Relaxed structures from a DFT study of Ge at the coincidence interface of Cu(111) with Ta-terminated WC-type TaN(0001)

They can include metastable forms and reference structures, such as a clean host or a free molecule. Learned potentials proposed many of the starting structures, and made any amorphous part.

A periodic cell (Cu83GeN27Ta36), relaxed in r2SCAN with the first 30 atoms held:
147
Lattice="7.5849 4.3791 0 -7.5849 4.3791 0 0 0 25.7241" pbc="T T T"
N 2.486 1.462 21.23
N -0.05 2.927 21.23
N 5.007 2.927 21.23
N -2.579 4.377 21.23
N 2.478 4.377 21.23
N 7.535 4.377 21.23
N -0.042 5.841 21.23
N 5.015 5.841 21.23
N 2.478 7.306 21.23
Ta -0.865 1.463 22.699
Ta -3.431 2.9 22.699
Ta 1.626 2.899 22.699
Ta -5.96 4.403 22.699
Ta -0.904 4.404 22.699
Ta 4.153 4.404 22.699
Ta -3.393 5.842 22.699
Ta 1.664 5.842 22.699
Ta -0.902 7.279 22.699
Cu -1.906 1.466 25.014
Cu 0.795 1.462 24.975
Cu -5.442 3.501 25.014
Cu -0.385 3.5 25.014
Cu 4.672 3.501 25.014
Cu -2.908 3.8 25.014
Cu 2.149 3.8 25.014
Cu -4.434 5.844 25.014
Cu -1.733 5.841 24.975
Cu 0.622 5.845 25.014
Cu 3.324 5.841 24.975
Cu -0.38 8.179 25.014
Cu -0.482 0.768 1.363
Cu -4.22 2.914 1.364
Cu -1.733 2.919 1.355
Cu 0.836 2.914 1.363
Cu 3.325 2.921 1.355
Cu -5.549 5.078 1.364
Cu -3.01 5.148 1.364
Cu -0.493 5.078 1.365
Cu 2.046 5.147 1.364
Cu 4.565 5.078 1.365
Cu -1.691 7.292 1.364
Cu 0.798 7.299 1.355
Cu -2.99 2.181 3.428
Cu -0.463 2.195 3.424
Cu 2.068 2.182 3.424
Cu -6.795 4.375 3.424
Cu -4.259 4.379 3.423
Cu -1.74 4.374 3.427
Cu 0.797 4.378 3.423
Cu 3.318 4.376 3.428
Cu 5.854 4.378 3.423
Cu -2.991 6.576 3.426
Cu -0.459 6.561 3.426
Cu 2.067 6.574 3.428
Cu -1.723 1.459 5.485
Cu 0.801 1.456 5.48
Cu -5.523 3.65 5.486
Cu -2.996 3.644 5.49
Cu -0.465 3.648 5.488
Cu 2.062 3.643 5.487
Cu 4.591 3.65 5.49
Cu -4.254 5.837 5.487
Cu -1.727 5.835 5.48
Cu 0.805 5.837 5.489
Cu 3.33 5.835 5.49
Cu -0.465 8.025 5.488
Cu -0.456 0.72 7.549
Cu 0.795 2.915 7.549
Cu -5.513 5.114 7.548
Cu -2.982 5.1 7.546
Cu -0.458 5.115 7.546
Cu 2.074 5.096 7.55
Cu -1.734 7.293 7.546
Cu -4.265 2.916 7.551
Cu -1.728 2.918 7.555
Cu 3.334 2.919 7.555
Cu 4.603 5.116 7.55
Cu 0.804 7.293 7.556
Cu -0.487 2.149 9.604
Cu -3.017 2.219 9.617
Cu 2.052 2.228 9.602
Cu -6.733 4.369 9.603
Cu -4.237 4.368 9.609
Cu -1.676 4.382 9.614
Cu 0.805 4.39 9.608
Cu 3.377 4.383 9.618
Cu 5.849 4.366 9.609
Cu -3.004 6.521 9.617
Cu 2.054 6.524 9.619
Cu -0.489 6.601 9.614
Cu -1.919 1.441 11.698
Cu -5.408 3.481 11.705
Cu -0.385 3.502 11.698
Cu 4.694 3.491 11.698
Cu -2.9 3.798 11.691
Cu 2.161 3.815 11.7
Cu -4.413 5.838 11.692
Cu -1.722 5.833 11.742
Cu 0.628 5.825 11.688
Cu 3.332 5.834 11.731
Cu -0.367 8.156 11.694
Ge 0.803 1.456 11.75
Ta -0.868 1.464 14.021
Ta -3.431 2.902 14.01
Ta 1.627 2.902 14.022
Ta -5.959 4.399 14.023
Ta -0.907 4.414 14.027
Ta 4.154 4.401 14.011
Ta -3.382 5.839 14.025
Ta 1.66 5.841 14.009
Ta -0.912 7.271 14.026
N 2.488 1.462 15.487
N -0.052 2.93 15.487
N 5.005 2.927 15.489
N -2.579 4.377 15.489
N 2.478 4.378 15.481
N 7.532 4.375 15.487
N -0.042 5.842 15.489
N 5.013 5.842 15.48
N 2.477 7.306 15.481
Ta -0.891 1.462 16.911
Ta -3.419 2.922 16.909
Ta 1.638 2.922 16.911
Ta -5.947 4.381 16.911
Ta -0.89 4.381 16.915
Ta 4.166 4.381 16.909
Ta -3.42 5.841 16.914
Ta 1.637 5.841 16.909
Ta -0.89 7.302 16.915
N 2.481 1.462 18.359
N -0.048 2.922 18.359
N 5.008 2.923 18.36
N -2.577 4.38 18.36
N 2.48 4.381 18.357
N 7.537 4.382 18.359
N -0.047 5.841 18.36
N 5.009 5.842 18.357
N 2.48 7.301 18.357
Ta -0.891 1.462 19.806
Ta -3.418 2.922 19.806
Ta 1.638 2.922 19.806
Ta -5.947 4.381 19.806
Ta -0.89 4.381 19.807
Ta 4.167 4.381 19.806
Ta -3.419 5.841 19.807
Ta 1.638 5.841 19.806
Ta -0.89 7.301 19.807

A periodic cell (Cu83GeN27Ta36), relaxed in r2SCAN with the first 30 atoms held:
147
Lattice="7.5849 4.3791 0 -7.5849 4.3791 0 0 0 25.7241" pbc="T T T"
N 2.486 1.462 21.23
N -0.05 2.927 21.23
N 5.007 2.927 21.23
N -2.579 4.377 21.23
N 2.478 4.377 21.23
N 7.535 4.377 21.23
N -0.042 5.841 21.23
N 5.015 5.841 21.23
N 2.478 7.306 21.23
Ta -0.865 1.463 22.699
Ta -3.431 2.9 22.699
Ta 1.626 2.899 22.699
Ta -5.96 4.403 22.699
Ta -0.904 4.404 22.699
Ta 4.153 4.404 22.699
Ta -3.393 5.842 22.699
Ta 1.664 5.842 22.699
Ta -0.902 7.279 22.699
Cu -1.906 1.466 25.014
Cu 0.795 1.462 24.975
Cu -5.442 3.501 25.014
Cu -0.385 3.5 25.014
Cu 4.672 3.501 25.014
Cu -2.908 3.8 25.014
Cu 2.149 3.8 25.014
Cu -4.434 5.844 25.014
Cu -1.733 5.841 24.975
Cu 0.622 5.845 25.014
Cu 3.324 5.841 24.975
Cu -0.38 8.179 25.014
Cu -0.478 0.782 1.363
Cu -4.216 2.927 1.363
Cu -1.728 2.934 1.355
Cu 0.84 2.927 1.363
Cu 3.329 2.933 1.355
Cu -5.547 5.091 1.365
Cu -0.49 5.091 1.365
Cu 4.569 5.091 1.365
Cu -3.006 5.16 1.364
Cu 2.05 5.16 1.361
Cu -1.687 7.307 1.363
Cu 0.8 7.311 1.357
Cu -2.981 2.207 3.424
Cu -0.456 2.22 3.426
Cu 2.075 2.207 3.424
Cu -6.79 4.399 3.427
Cu -4.254 4.404 3.423
Cu -1.731 4.401 3.429
Cu 0.806 4.404 3.42
Cu 3.326 4.401 3.425
Cu 5.861 4.403 3.424
Cu -2.983 6.599 3.425
Cu -0.455 6.584 3.428
Cu 2.074 6.599 3.425
Cu -1.718 1.493 5.489
Cu 0.813 1.494 5.482
Cu -5.513 3.684 5.487
Cu -2.986 3.681 5.483
Cu -0.452 3.687 5.485
Cu 2.074 3.682 5.483
Cu 4.6 3.686 5.487
Cu -4.243 5.875 5.489
Cu -1.718 5.871 5.489
Cu 0.816 5.873 5.487
Cu 3.341 5.872 5.484
Cu -0.458 8.058 5.488
Cu -0.441 0.767 7.539
Cu -4.248 2.966 7.543
Cu -1.71 2.968 7.543
Cu 0.811 2.967 7.546
Cu 2.09 5.147 7.549
Cu -5.5 5.157 7.547
Cu -0.442 5.163 7.55
Cu -1.724 7.344 7.548
Cu 3.347 2.966 7.556
Cu -2.97 5.143 7.551
Cu 4.612 5.16 7.56
Cu 0.812 7.343 7.554
Cu -0.464 2.201 9.596
Cu -2.995 2.286 9.599
Cu 2.058 2.263 9.594
Cu -6.726 4.441 9.619
Cu -4.23 4.437 9.619
Cu -1.659 4.432 9.62
Cu 0.82 4.447 9.608
Cu 3.397 4.43 9.631
Cu 5.889 4.436 9.61
Cu -2.976 6.573 9.614
Cu 2.069 6.606 9.598
Cu -0.478 6.663 9.613
Cu -1.852 1.537 11.672
Cu 0.813 1.506 11.738
Cu -5.396 3.586 11.678
Cu -0.361 3.568 11.682
Cu 4.776 3.562 11.689
Cu -2.896 3.837 11.709
Ge 2.198 3.894 11.733
Cu -4.398 5.898 11.687
Cu -1.712 5.868 11.741
Cu 0.637 5.95 11.686
Cu 3.376 5.928 11.729
Cu -0.348 8.24 11.714
Ta -0.869 1.456 14.014
Ta -3.431 2.899 14.022
Ta 1.617 2.88 14.033
Ta -5.96 4.397 14.017
Ta -0.912 4.398 14.026
Ta 4.153 4.4 14.013
Ta -3.389 5.827 14.026
Ta 1.662 5.841 14.016
Ta -0.904 7.278 14.012
N 2.488 1.451 15.491
N -0.059 2.921 15.491
N 5.005 2.921 15.484
N -2.58 4.372 15.488
N 2.475 4.37 15.483
N 7.532 4.372 15.483
N -0.046 5.837 15.484
N 5.012 5.835 15.483
N 2.475 7.301 15.486
Ta -0.893 1.457 16.911
Ta -3.421 2.916 16.912
Ta 1.636 2.917 16.914
Ta -5.949 4.376 16.912
Ta -0.891 4.377 16.913
Ta 4.164 4.376 16.91
Ta -3.42 5.837 16.913
Ta 1.636 5.836 16.91
Ta -0.892 7.297 16.91
N 2.48 1.459 18.36
N -0.049 2.918 18.36
N 5.008 2.919 18.358
N -2.578 4.377 18.36
N 2.479 4.378 18.359
N 7.536 4.378 18.359
N -0.048 5.838 18.359
N 5.008 5.837 18.358
N 2.479 7.298 18.359
Ta -0.891 1.46 19.806
Ta -3.419 2.92 19.806
Ta 1.638 2.92 19.807
Ta -5.947 4.379 19.806
Ta -0.891 4.379 19.807
Ta 4.166 4.379 19.806
Ta -3.42 5.839 19.807
Ta 1.637 5.839 19.806
Ta -0.89 7.3 19.806

A periodic cell (Cu83GeN27Ta36), relaxed in r2SCAN with the first 30 atoms held:
147
Lattice="7.5849 4.3791 0 -7.5849 4.3791 0 0 0 25.7241" pbc="T T T"
N 2.486 1.462 21.23
N -0.05 2.927 21.23
N 5.007 2.927 21.23
N -2.579 4.377 21.23
N 2.478 4.377 21.23
N 7.535 4.377 21.23
N -0.042 5.841 21.23
N 5.015 5.841 21.23
N 2.478 7.306 21.23
Ta -0.865 1.463 22.699
Ta -3.431 2.9 22.699
Ta 1.626 2.899 22.699
Ta -5.96 4.403 22.699
Ta -0.904 4.404 22.699
Ta 4.153 4.404 22.699
Ta -3.393 5.842 22.699
Ta 1.664 5.842 22.699
Ta -0.902 7.279 22.699
Cu -1.906 1.466 25.014
Cu 0.795 1.462 24.975
Cu -5.442 3.501 25.014
Cu -0.385 3.5 25.014
Cu 4.672 3.501 25.014
Cu -2.908 3.8 25.014
Cu 2.149 3.8 25.014
Cu -4.434 5.844 25.014
Cu -1.733 5.841 24.975
Cu 0.622 5.845 25.014
Cu 3.324 5.841 24.975
Cu -0.38 8.179 25.014
Cu -0.489 0.773 1.362
Cu -4.226 2.919 1.365
Cu -1.738 2.926 1.356
Cu 0.831 2.92 1.361
Cu 3.319 2.926 1.354
Cu -5.556 5.083 1.361
Cu -0.5 5.083 1.364
Cu 4.559 5.083 1.365
Cu -3.017 5.152 1.363
Cu 2.039 5.153 1.362
Cu -1.698 7.299 1.365
Cu 0.791 7.304 1.356
Cu -2.999 2.193 3.425
Cu -0.472 2.207 3.422
Cu 2.057 2.193 3.419
Cu -6.805 4.386 3.424
Cu -4.272 4.39 3.42
Cu -1.75 4.387 3.428
Cu 0.786 4.39 3.42
Cu 3.307 4.386 3.425
Cu 5.845 4.391 3.424
Cu -3.001 6.586 3.424
Cu -0.471 6.572 3.425
Cu 2.056 6.584 3.428
Cu -1.739 1.475 5.484
Cu 0.786 1.473 5.479
Cu -5.539 3.662 5.487
Cu -3.014 3.66 5.484
Cu -0.481 3.665 5.487
Cu 2.046 3.659 5.483
Cu 4.578 3.666 5.487
Cu -4.269 5.853 5.482
Cu -1.743 5.852 5.485
Cu 0.787 5.851 5.486
Cu 3.317 5.85 5.486
Cu -0.481 8.037 5.486
Cu -0.487 0.73 7.537
Cu -1.75 2.935 7.548
Cu 0.764 2.941 7.54
Cu 3.321 2.942 7.541
Cu -5.535 5.123 7.536
Cu -2.999 5.111 7.54
Cu -0.478 5.134 7.549
Cu 2.053 5.128 7.54
Cu -4.285 2.938 7.553
Cu 4.582 5.136 7.552
Cu -1.755 7.314 7.553
Cu 0.78 7.312 7.556
Cu -3.039 2.239 9.618
Cu -0.525 2.164 9.613
Ge 2.009 2.255 9.637
Cu -6.775 4.385 9.619
Cu -4.27 4.381 9.631
Cu -1.71 4.402 9.615
Cu 0.77 4.419 9.631
Cu 3.357 4.418 9.626
Cu 5.833 4.393 9.625
Cu -3.014 6.542 9.624
Cu 2.027 6.55 9.621
Cu -0.513 6.618 9.623
Cu -1.911 1.469 11.697
Cu -5.46 3.5 11.709
Cu -0.422 3.52 11.699
Cu 4.674 3.512 11.71
Cu -2.941 3.811 11.698
Cu 2.127 3.841 11.737
Cu -4.459 5.845 11.729
Cu -1.756 5.843 11.741
Cu 0.598 5.853 11.71
Cu 3.324 5.859 11.739
Cu -0.408 8.188 11.699
Cu 0.76 1.474 11.762
Ta -0.865 1.459 14.016
Ta -3.428 2.9 14.017
Ta 1.626 2.895 14.029
Ta -5.957 4.403 14.02
Ta -0.898 4.404 14.02
Ta 4.153 4.404 14.017
Ta -3.386 5.838 14.021
Ta 1.666 5.84 14.017
Ta -0.901 7.277 14.018
N 2.49 1.46 15.489
N -0.05 2.925 15.49
N 5.008 2.927 15.488
N -2.575 4.376 15.488
N 2.48 4.375 15.488
N 7.536 4.376 15.487
N -0.039 5.84 15.487
N 5.015 5.84 15.487
N 2.48 7.304 15.487
Ta -0.889 1.461 16.912
Ta -3.417 2.921 16.911
Ta 1.64 2.921 16.914
Ta -5.945 4.38 16.912
Ta -0.888 4.38 16.912
Ta 4.168 4.38 16.911
Ta -3.417 5.84 16.913
Ta 1.639 5.84 16.912
Ta -0.888 7.301 16.912
N 2.483 1.461 18.36
N -0.047 2.921 18.36
N 5.01 2.922 18.359
N -2.575 4.38 18.359
N 2.482 4.381 18.359
N 7.538 4.38 18.359
N -0.046 5.841 18.359
N 5.011 5.84 18.359
N 2.482 7.301 18.359
Ta -0.89 1.461 19.806
Ta -3.417 2.922 19.806
Ta 1.639 2.922 19.807
Ta -5.946 4.38 19.806
Ta -0.889 4.381 19.806
Ta 4.168 4.38 19.806
Ta -3.418 5.841 19.807
Ta 1.638 5.841 19.806
Ta -0.889 7.301 19.806

A periodic cell (Cu83GeN27Ta36), relaxed in r2SCAN with the first 30 atoms held:
147
Lattice="7.5849 4.3791 0 -7.5849 4.3791 0 0 0 25.7241" pbc="T T T"
N 2.486 1.462 21.23
N -0.05 2.927 21.23
N 5.007 2.927 21.23
N -2.579 4.377 21.23
N 2.478 4.377 21.23
N 7.535 4.377 21.23
N -0.042 5.841 21.23
N 5.015 5.841 21.23
N 2.478 7.306 21.23
Ta -0.865 1.463 22.699
Ta -3.431 2.9 22.699
Ta 1.626 2.899 22.699
Ta -5.96 4.403 22.699
Ta -0.904 4.404 22.699
Ta 4.153 4.404 22.699
Ta -3.393 5.842 22.699
Ta 1.664 5.842 22.699
Ta -0.902 7.279 22.699
Cu -1.906 1.466 25.014
Cu 0.795 1.462 24.975
Cu -5.442 3.501 25.014
Cu -0.385 3.5 25.014
Cu 4.672 3.501 25.014
Cu -2.908 3.8 25.014
Cu 2.149 3.8 25.014
Cu -4.434 5.844 25.014
Cu -1.733 5.841 24.975
Cu 0.622 5.845 25.014
Cu 3.324 5.841 24.975
Cu -0.38 8.179 25.014
Cu -0.482 0.769 1.363
Cu -4.219 2.914 1.361
Cu -1.732 2.921 1.355
Cu 0.836 2.914 1.364
Cu 3.325 2.92 1.355
Cu -5.55 5.079 1.362
Cu -3.01 5.149 1.361
Cu -0.492 5.08 1.365
Cu 2.046 5.147 1.363
Cu 4.563 5.078 1.364
Cu -1.691 7.293 1.363
Cu 0.797 7.3 1.355
Cu -2.989 2.184 3.425
Cu -0.462 2.198 3.426
Cu 2.067 2.183 3.424
Cu -6.794 4.378 3.425
Cu -4.258 4.381 3.414
Cu -1.738 4.379 3.424
Cu 0.798 4.381 3.421
Cu 3.319 4.376 3.426
Cu 5.855 4.382 3.419
Cu -2.989 6.577 3.424
Cu -0.459 6.564 3.426
Cu 2.069 6.576 3.423
Cu -1.724 1.459 5.487
Cu 0.799 1.459 5.484
Cu -2.994 3.648 5.481
Cu 2.061 3.646 5.485
Cu -5.52 3.652 5.481
Cu -0.464 3.654 5.485
Cu 4.595 3.652 5.487
Cu -4.252 5.84 5.48
Cu -1.724 5.841 5.485
Cu 0.806 5.839 5.484
Cu 3.331 5.835 5.484
Cu -0.467 8.028 5.487
Cu -4.262 2.909 7.534
Cu -1.715 2.915 7.544
Cu 0.794 2.919 7.548
Cu 3.33 2.929 7.544
Cu -5.521 5.121 7.534
Cu -2.976 5.106 7.534
Cu -0.456 5.117 7.548
Cu 2.072 5.1 7.548
Cu 0.794 7.291 7.543
Cu -0.455 0.717 7.554
Cu 4.603 5.118 7.554
Cu -1.738 7.299 7.555
Cu -0.479 2.146 9.617
Cu -3.008 2.212 9.625
Cu 2.03 2.239 9.622
Cu -6.75 4.381 9.625
Ge -4.253 4.378 9.64
Cu -1.659 4.384 9.623
Cu 0.804 4.377 9.616
Cu 3.378 4.382 9.615
Cu 5.86 4.377 9.632
Cu -2.998 6.538 9.629
Cu 2.043 6.508 9.623
Cu -0.486 6.604 9.615
Cu -1.889 1.452 11.699
Cu -5.427 3.467 11.734
Cu -0.371 3.508 11.693
Cu 4.679 3.504 11.705
Cu -2.879 3.812 11.73
Cu 2.143 3.788 11.688
Cu -4.456 5.841 11.73
Cu 0.64 5.823 11.686
Cu -0.379 8.163 11.699
Cu 0.772 1.459 11.756
Cu 3.34 5.809 11.756
Cu -1.709 5.858 11.756
Ta -0.866 1.461 14.022
Ta -3.432 2.896 14.025
Ta 1.628 2.9 14.012
Ta -5.963 4.405 14.025
Ta -0.905 4.4 14.013
Ta 4.155 4.403 14.024
Ta -3.389 5.843 14.025
Ta 1.662 5.844 14.012
Ta -0.904 7.281 14.022
N 2.487 1.463 15.487
N -0.05 2.927 15.486
N 5.007 2.928 15.491
N -2.579 4.376 15.488
N 2.477 4.378 15.486
N 7.533 4.378 15.491
N -0.043 5.841 15.485
N 5.014 5.841 15.491
N 2.477 7.307 15.488
Ta -0.891 1.463 16.913
Ta -3.419 2.922 16.913
Ta 1.638 2.923 16.91
Ta -5.946 4.381 16.913
Ta -0.89 4.381 16.91
Ta 4.166 4.381 16.913
Ta -3.419 5.841 16.913
Ta 1.637 5.841 16.91
Ta -0.89 7.301 16.913
N 2.481 1.463 18.359
N -0.047 2.923 18.359
N 5.009 2.922 18.36
N -2.576 4.381 18.359
N 2.48 4.381 18.359
N 7.537 4.381 18.36
N -0.047 5.841 18.359
N 5.01 5.841 18.36
N 2.48 7.301 18.359
Ta -0.891 1.462 19.807
Ta -3.418 2.922 19.807
Ta 1.638 2.922 19.806
Ta -5.946 4.381 19.807
Ta -0.89 4.381 19.806
Ta 4.167 4.381 19.807
Ta -3.419 5.841 19.807
Ta 1.638 5.841 19.806
Ta -0.89 7.301 19.807

A periodic cell (Cu84GeN27Ta36), relaxed in r2SCAN with the first 30 atoms held:
148
Lattice="7.5849 4.3791 0 -7.5849 4.3791 0 0 0 25.7241" pbc="T T T"
N 2.486 1.462 21.23
N -0.05 2.927 21.23
N 5.007 2.927 21.23
N -2.579 4.377 21.23
N 2.478 4.377 21.23
N 7.535 4.377 21.23
N -0.042 5.841 21.23
N 5.015 5.841 21.23
N 2.478 7.306 21.23
Ta -0.865 1.463 22.699
Ta -3.431 2.9 22.699
Ta 1.626 2.899 22.699
Ta -5.96 4.403 22.699
Ta -0.904 4.404 22.699
Ta 4.153 4.404 22.699
Ta -3.393 5.842 22.699
Ta 1.664 5.842 22.699
Ta -0.902 7.279 22.699
Cu -1.906 1.466 25.014
Cu 0.795 1.462 24.975
Cu -5.442 3.501 25.014
Cu -0.385 3.5 25.014
Cu 4.672 3.501 25.014
Cu -2.908 3.8 25.014
Cu 2.149 3.8 25.014
Cu -4.434 5.844 25.014
Cu -1.733 5.841 24.975
Cu 0.622 5.845 25.014
Cu 3.324 5.841 24.975
Cu -0.38 8.179 25.014
Cu -0.495 0.761 1.348
Cu -4.231 2.904 1.349
Cu -1.744 2.911 1.342
Cu 0.826 2.907 1.35
Cu 3.313 2.913 1.341
Cu -3.026 5.14 1.349
Cu -0.507 5.068 1.348
Cu 4.552 5.067 1.347
Cu 0.784 7.292 1.344
Cu -5.563 5.069 1.35
Cu 2.033 5.14 1.353
Cu -1.702 7.283 1.352
Cu -3.013 2.163 3.396
Cu -0.484 2.181 3.395
Cu 2.044 2.168 3.398
Cu -6.821 4.361 3.403
Cu -4.287 4.361 3.396
Cu -1.765 4.359 3.396
Cu 0.775 4.367 3.398
Cu 3.298 4.36 3.4
Cu 5.834 4.36 3.393
Cu -0.482 6.542 3.404
Cu -3.016 6.555 3.4
Cu 2.043 6.562 3.403
Cu -1.754 1.43 5.437
Cu 0.767 1.438 5.446
Cu -3.034 3.622 5.44
Cu -0.494 3.628 5.439
Cu 2.036 3.63 5.447
Cu 4.567 3.616 5.445
Cu -4.297 5.813 5.448
Cu -1.759 5.809 5.444
Cu 3.296 5.814 5.443
Cu -5.563 3.63 5.458
Cu 0.778 5.821 5.463
Cu -0.496 7.995 5.457
Cu -0.493 0.688 7.492
Cu -4.315 2.882 7.49
Cu -1.766 2.889 7.463
Cu 0.779 2.899 7.487
Cu 3.295 2.886 7.503
Cu -5.57 5.088 7.518
Cu -3.043 5.084 7.48
Cu -0.495 5.087 7.489
Cu 2.039 5.076 7.52
Cu 4.551 5.063 7.467
Cu -1.769 7.25 7.513
Cu 0.764 7.266 7.551
Cu -3.043 2.114 9.463
Cu -0.478 2.171 9.477
Cu -4.299 4.31 9.515
Cu -1.798 4.363 9.479
Cu 0.723 4.355 9.544
Cu 5.809 4.354 9.504
Cu 2.046 2.174 9.587
Cu 3.291 4.31 9.585
Cu -6.779 4.35 9.596
Cu -3.065 6.535 9.603
Cu -0.557 6.549 9.59
Cu 2.016 6.454 9.62
Cu -1.618 1.508 11.52
Cu -3.067 3.409 11.48
Cu -0.681 3.722 11.528
Cu 0.852 2.012 11.724
Cu 3.279 2.922 11.745
Cu 3.711 5.46 11.696
Cu -2.299 5.564 11.716
Cu 5.48 3.529 11.8
Cu 1.589 4.467 11.801
Cu -4.765 5.069 11.796
Cu -0.035 6.113 11.903
Cu 2.16 7.202 11.897
Ge 0.144 8.541 11.891
Ta -0.876 1.462 14.001
Ta -3.438 2.917 13.981
Ta 1.648 2.925 14.045
Ta -0.885 4.408 13.999
Ta 4.16 4.385 14.034
Ta -3.418 5.862 14.034
Ta -5.937 4.389 14.082
Ta 1.641 5.839 14.07
Ta -0.891 7.296 14.088
N 2.488 1.472 15.51
N -0.045 2.926 15.483
N 5.005 2.927 15.508
N -2.575 4.388 15.476
N 2.484 4.383 15.503
N 7.537 4.387 15.509
N -0.044 5.839 15.509
N 5.01 5.847 15.478
N 2.487 7.304 15.504
Ta -0.891 1.467 16.913
Ta -3.414 2.926 16.909
Ta 1.638 2.925 16.924
Ta -5.945 4.385 16.933
Ta -0.891 4.381 16.913
Ta 4.17 4.386 16.922
Ta -3.416 5.842 16.923
Ta 1.641 5.843 16.932
Ta -0.889 7.304 16.936
N 2.483 1.465 18.369
N -0.049 2.924 18.362
N 5.009 2.924 18.369
N -2.574 4.381 18.361
N 2.483 4.383 18.368
N 7.537 4.386 18.369
N -0.047 5.84 18.369
N 5.012 5.846 18.361
N 2.486 7.303 18.367
Ta -0.89 1.464 19.809
Ta -3.417 2.923 19.808
Ta 1.639 2.923 19.811
Ta -5.946 4.382 19.813
Ta -0.89 4.381 19.809
Ta 4.168 4.382 19.811
Ta -3.418 5.842 19.811
Ta 1.639 5.842 19.813
Ta -0.889 7.302 19.814

A periodic cell (Cu84GeN27Ta36), relaxed in r2SCAN with the first 30 atoms held:
148
Lattice="7.5849 4.3791 0 -7.5849 4.3791 0 0 0 25.7241" pbc="T T T"
N 2.486 1.462 21.23
N -0.05 2.927 21.23
N 5.007 2.927 21.23
N -2.579 4.377 21.23
N 2.478 4.377 21.23
N 7.535 4.377 21.23
N -0.042 5.841 21.23
N 5.015 5.841 21.23
N 2.478 7.306 21.23
Ta -0.865 1.463 22.699
Ta -3.431 2.9 22.699
Ta 1.626 2.899 22.699
Ta -5.96 4.403 22.699
Ta -0.904 4.404 22.699
Ta 4.153 4.404 22.699
Ta -3.393 5.842 22.699
Ta 1.664 5.842 22.699
Ta -0.902 7.279 22.699
Cu -1.906 1.466 25.014
Cu 0.795 1.462 24.975
Cu -5.442 3.501 25.014
Cu -0.385 3.5 25.014
Cu 4.672 3.501 25.014
Cu -2.908 3.8 25.014
Cu 2.149 3.8 25.014
Cu -4.434 5.844 25.014
Cu -1.733 5.841 24.975
Cu 0.622 5.845 25.014
Cu 3.324 5.841 24.975
Cu -0.38 8.179 25.014
Cu -4.213 2.912 1.35
Cu -1.727 2.92 1.347
Cu 0.842 2.913 1.349
Cu 3.33 2.921 1.341
Cu -3.006 5.149 1.349
Cu 2.047 5.148 1.349
Cu -1.686 7.296 1.348
Cu 0.801 7.3 1.341
Cu -0.477 0.772 1.351
Cu -5.543 5.076 1.35
Cu -0.491 5.077 1.351
Cu 4.567 5.077 1.35
Cu -2.981 2.179 3.407
Cu -0.453 2.199 3.407
Cu 2.077 2.18 3.396
Cu -6.783 4.376 3.397
Cu -4.246 4.373 3.396
Cu -1.734 4.376 3.408
Cu 0.798 4.377 3.397
Cu 3.323 4.376 3.397
Cu 5.864 4.386 3.396
Cu -2.982 6.577 3.396
Cu -0.455 6.565 3.397
Cu 2.072 6.571 3.397
Cu 0.817 1.455 5.445
Cu -5.505 3.639 5.444
Cu 2.065 3.647 5.438
Cu 4.608 3.657 5.437
Cu -4.239 5.83 5.436
Cu -1.717 5.843 5.445
Cu 0.802 5.839 5.445
Cu 3.335 5.832 5.446
Cu -0.448 8.036 5.444
Cu -1.707 1.466 5.466
Cu -2.981 3.635 5.467
Cu -0.465 3.652 5.467
Cu -0.435 0.736 7.519
Cu -4.241 2.903 7.518
Cu 0.798 2.907 7.489
Cu 3.344 2.92 7.451
Cu -5.497 5.086 7.481
Cu -2.958 5.099 7.487
Cu -0.46 5.116 7.518
Cu 2.058 5.111 7.484
Cu 4.607 5.129 7.491
Cu -1.697 7.317 7.481
Cu 0.817 7.297 7.5
Cu -1.713 2.919 7.575
Cu 2.083 2.151 9.465
Cu 0.813 4.326 9.524
Cu -4.191 4.395 9.518
Cu 3.317 4.394 9.473
Cu 5.834 4.409 9.524
Cu -2.941 6.587 9.463
Cu -0.455 2.12 9.639
Cu -3.025 2.232 9.643
Cu -6.756 4.357 9.571
Cu -1.645 4.401 9.64
Cu -0.434 6.583 9.567
Cu 2.065 6.567 9.571
Cu 2.065 3.433 11.508
Cu 4.449 3.762 11.514
Cu -4.045 5.915 11.492
Cu 1.286 1.129 11.705
Cu 2.818 5.596 11.712
Cu -1.653 6.39 11.7
Cu -4.58 3.579 11.787
Cu 6.731 4.501 11.792
Cu 0.29 5.044 11.793
Ge 0.804 7.288 11.754
Cu -2.508 1.755 11.923
Cu -0.325 2.807 11.92
Cu -2.332 4.165 11.915
Ta 1.619 2.917 13.995
Ta -5.959 4.383 14.038
Ta 4.169 4.4 13.996
Ta -3.405 5.828 13.989
Ta 1.647 5.848 14.041
Ta -0.89 7.29 14.037
Ta -0.899 1.47 14.076
Ta -3.407 2.923 14.074
Ta -0.894 4.369 14.073
N 2.479 1.462 15.478
N -0.045 2.923 15.508
N 5.008 2.92 15.478
N -2.579 4.384 15.507
N 2.481 4.382 15.48
N 7.535 4.377 15.505
N -0.044 5.842 15.505
N 5.007 5.838 15.509
N 2.478 7.304 15.506
Ta -0.89 1.46 16.934
Ta -3.421 2.921 16.933
Ta 1.641 2.921 16.911
Ta -5.947 4.382 16.922
Ta -0.89 4.383 16.933
Ta 4.164 4.378 16.912
Ta -3.421 5.843 16.91
Ta 1.638 5.84 16.923
Ta -0.892 7.3 16.922
N 2.482 1.463 18.361
N -0.045 2.922 18.369
N 5.007 2.922 18.361
N -2.578 4.384 18.368
N 2.481 4.379 18.361
N 7.538 4.38 18.368
N -0.047 5.842 18.369
N 5.008 5.838 18.369
N 2.479 7.301 18.369
Ta -0.89 1.462 19.813
Ta -3.418 2.922 19.813
Ta 1.639 2.922 19.809
Ta -5.946 4.381 19.811
Ta -0.89 4.381 19.813
Ta 4.166 4.38 19.809
Ta -3.419 5.842 19.808
Ta 1.638 5.84 19.811
Ta -0.891 7.301 19.811
